DFT results

triclinic Y$_2$Co(SO$_4$)$_2$(TeO$_3$)$_2$(001) surface in P$\bar{1}$, top layer Y, then O, from the bulk band edges | r2SCAN+U | ionization potential 7.0 eV
Nb2Ru3Ge2 in R3m, (10-14) surface, ending in half a plane of Ru over NbGe, from the bulk band edges | HSE06 | ionization potential 4.3 eV
triclinic CrVMoO$_7$(010) surface in P$\bar{1}$, top layer O, then CrO$_2$, from the bulk band edges | r2SCAN+U | ionization potential 7.0 eV
tetragonal HgAl$_2$Te$_4$(001) surface in I$\bar{4}$, top layer a half layer of Al, then 2 Te, from the bulk band edges | HSE06 | ionization potential 6.4 eV
rhombohedral NiF$_3$(01$\bar{1}$2) surface in R$\bar{3}$, top layer F, then 2 F, from the bulk band edges | HSE06 | ionization potential 10.4 eV
AlV3O9 in C2/c, (10-1) surface, ending in O over O, from the bulk band edges | HSE06 | ionization potential 10.1 eV
piemontite (Ca$_2$MnAl$_2$Si$_3$O$_{12}$(OH)), (001) face, top layer H (out of O$_2$H), then O, O (out of CaO) and 2 Al, from the bulk band edges | HSE06 | ionization potential 7.1 eV
hexagonal Cs$_3$Cr$_2$Cl$_9$(10$\bar{1}$0) surface in P6$_3$/mmc, top layer a half layer of Cs, then Cl, from the bulk band edges | r2SCAN+U+rVV10 | ionization potential 6.5 eV
monoclinic Ba$_2$SrMoO$_6$(11$\bar{1}$) surface in C2/m, top layer O, then SrMoO$_2$, from the bulk band edges | HSE06 | ionization potential 6.2 eV
tetragonal Sr$_3$SiO$_5$(112) surface in I4/mcm, top layer a half layer of Sr, then O, from the bulk band edges | HSE06 | ionization potential 3.3 eV
hexagonal WSeS(0001) surface in P$\bar{6}$m2, top layer S, then W, from the bulk band edges | r2SCAN+rVV10 | ionization potential 5.2 eV
La2SiO5 in P21/c, (10-1) surface, ending in O over O and La, from the bulk band edges | r²SCAN | ionization potential 6.5 eV
Nb12WO33 in C2, (10-1) surface, ending in O over half a plane of Nb, half a plane of O, O (out of 3 O), half a plane of Nb, 2 O (out of 3 O), half a plane of O, half a plane of Nb and O, from the bulk band edges | HSE06 | ionization potential 7.4 eV
monoclinic Sr$_3$Ga$_2$P$_4$(110) surface in C2/c, top layer GaP, then Sr, from the bulk band edges | HSE06 | ionization potential 3.9 eV
tetragonal Ag$_2$AlAsSe$_4$(110) surface in I$\bar{4}$, top layer Se, then AgAs, from the bulk band edges | r2SCAN+rVV10 | ionization potential 5.4 eV
orthorhombic Sm(SeO$_3$)Cl(010) surface in Pnma, top layer O, then SmSeOCl, from the bulk band edges | r²SCAN (remark: 4f levels left out) | ionization potential 7.7 eV
tetragonal Pu(IO$_3$)$_4$(110) surface in P4$_2$/n, top layer O, then I$_2$O$_2$, from the bulk band edges | HSE06 | ionization potential 9.0 eV
monoclinic RuP$_4$(001) surface, top layer P, then Ru, from the bulk band edges | r²SCAN | ionization potential 5.4 eV
stannite-type Cu$_2$CdSnS$_4$(110) surface, top layer CdSnS$_2$, then Cu$_2$S$_2$, from the bulk band edges | HSE06 | ionization potential 5.5 eV
orthorhombic Na$_3$NiH$_5$(100) surface in Cmcm, top layer NaH, then NaNiH$_3$, from the bulk band edges | r²SCAN | ionization potential 1.8 eV
La2Mn2O3Se2 in I4/mmm, (001) surface, ending in half a plane of Se over La, from the bulk band edges | HSE06 | ionization potential 5.9 eV
YInO3 in Pnma, (001) surface, ending in 2 O over O, from the bulk band edges | r²SCAN | ionization potential 6.1 eV
orthorhombic TcP$_3$(201) surface in Pnma, top layer P, then P, P and P, from the bulk band edges | r²SCAN | ionization potential 5.3 eV
monoclinic SrMgP$_3$O$_2$N$_5$(10$\bar{1}$) surface in P2$_1$/c, top layer P, then 2 N, O, SrMgN, P$_2$O, 2 N, 2 N, P$_2$O, SrMgN, O, 2 N, P, P, 2 N, O, SrMgN and P$_2$O, from the bulk band edges | HSE06 | ionization potential 6.4 eV